Calculated properties

Within r²SCAN molecular dynamics, one impact of a neutral 25 eV Br atom on Br/Si(100)-(2×1) (two Br per dimer, one on each atom) (θ_i = 0°, b = 0.93 Å from Br at +2.1 Å and 0.70 Å from Si at 0 Å relative to the top, T_slab = 0 K, depth positive below the host's top atom and negative above) (remark: one trajectory, not a mean) is found to have a kinetic energy of the projectile (at 45.9 fs) of 9.51 eV, a kinetic energy of the projectile (at 58.8 fs) of 9.44 eV, a kinetic energy of the projectile (at 124.1 fs) of 1.82 eV, a kinetic energy of the projectile (at 268.8 fs) of 2.30 eV, a kinetic energy of the projectile (at 367.8 fs) of 0.99 eV and a kinetic energy of the projectile (at 535.8 fs) of 0.80 eV.
One impact of a neutral 25 eV Ar atom on clean (100) surface of TiN (at normal incidence, aiming point 0.1 Å from the center of the largest gap between surface atoms, line of incidence 1.40 and 1.58 Å from two surface N atoms, substrate at 0 K, depths relative to the highest substrate atom, positive into the substrate) was studied in r²SCAN molecular dynamics (remark: one trajectory, not a mean), where its kinetic energy of the projectile (at 1.2 fs) equals 25.04 eV, its kinetic energy of the projectile (at 7.1 fs) equals 25.00 eV, its kinetic energy of the projectile (at 13 fs) equals 24.72 eV, its kinetic energy of the projectile (at 19 fs) equals 22.91 eV, its kinetic energy of the projectile (at 25.5 fs) equals 16.05 eV and its kinetic energy of the projectile (at 32.4 fs) equals 5.70 eV.
One impact of a neutral 50 eV Ar atom on reconstructed β-Si3N4(0001) without any termination (θ = 75°, impact parameters 1.55 Å to N at 0.5 Å below the top and 1.64 Å to Si at 0.9 Å below the top, T = 0 K, depth z positive into the slab from the highest host atom, z < 0 above it) was studied in r²SCAN molecular dynamics (remark: one trajectory, not a mean), where its kinetic energy of the projectile (at 25.9 fs) equals 50.03 eV, its kinetic energy of the projectile (at 30.1 fs) equals 50.03 eV, its kinetic energy of the projectile (at 52 fs) equals 43.51 eV, its kinetic energy of the projectile (at 74 fs) equals 39.31 eV, its kinetic energy of the projectile (at 97.4 fs) equals 40.49 eV and its kinetic energy of the projectile (at 125.3 fs) equals 40.60 eV.
One impact of a neutral 50 eV Ar atom on bare MgO(100) (incident along the normal, aimed at a point 0.1 Å from the highest atom, which is O, on a line that passes 0.09 Å from O at the top and 0.10 Å from Mg 2.1 Å below the top, slab at 0 K, depths below the host's highest atom, negative above it) was studied in r²SCAN molecular dynamics (remark: one trajectory, not a mean), where its kinetic energy of the projectile (at 50.7 fs) equals 0.55 eV, its kinetic energy of the projectile (at 110.6 fs) equals 3.11 eV, its kinetic energy of the projectile (at 141.2 fs) equals 4.44 eV, its kinetic energy of the projectile (at 168.6 fs) equals 4.80 eV and its kinetic energy of the projectile (at 196.1 fs) equals 4.79 eV.
One impact of a neutral 35 eV Ar atom on (2×1)-O phase on Mo(110), with half a monolayer of O in threefold hollow sites (θ = 0°, impact point 0.1 Å from the topmost atom, O, trajectory 0.10 Å from O sitting 1.1 Å above the top and 1.65 Å from top-level Mo, T = 0 K, depth measured downward from the host's top atom, negative above it) was studied in r²SCAN molecular dynamics (remark: one trajectory, not a mean), where its kinetic energy of the projectile (at 1 fs) equals 35.02 eV, its kinetic energy of the projectile (at 6 fs) equals 34.86 eV, its kinetic energy of the projectile (at 11 fs) equals 33.23 eV, its kinetic energy of the projectile (at 16.1 fs) equals 25.21 eV, its kinetic energy of the projectile (at 23.1 fs) equals 9.00 eV and its kinetic energy of the projectile (at 52.8 fs) equals 0.71 eV.
One impact of a neutral 25 eV Ar atom on α-quartz SiO2(0001) with 9.7 geminal silanols per nm², after adding 5.6 HF per nm² (incident along the normal, aimed at a point 0.1 Å from the highest Si atom, on a line that passes 0.63 Å from O 3.1 Å above the top and 0.63 Å from H 2.6 Å above the top, slab at 0 K, depths below the host's highest atom, negative above it) was studied in r²SCAN molecular dynamics (remark: the total energy wasn't well conserved; one trajectory, not a mean), where its kinetic energy of the projectile (at 53.3 fs) equals 4.92 eV, its kinetic energy of the projectile (at 121.3 fs) equals 0.81 eV, its kinetic energy of the projectile (at 207.9 fs) equals 0.93 eV, its kinetic energy of the projectile (at 294.7 fs) equals 0.86 eV and its kinetic energy of the projectile (at 412 fs) equals 0.90 eV.
One impact of a neutral 25 eV F atom on HfO2(-111) (monoclinic, clean surface) (incidence along the normal, b = 1.69 Å to O at the top and b = 0.10 Å to Hf at depth 0.9 Å below the top, aimed 0.1 Å from the highest Hf atom, slab at 0 K, when the force on the projectile is greatest) was studied in r²SCAN molecular dynamics (remark: the pseudopotentials make the closest collision's repulsion too high; the total energy wasn't well conserved; one trajectory, not a mean), where its kinetic energy of the projectile equals 0.09 eV.